Computed values

crystal & space group & theory & magnetic moment [μB per atom] \\
\hline
orthorhombic Fe$_{3}$Ni & Immm & mBEEF & 2.3 \\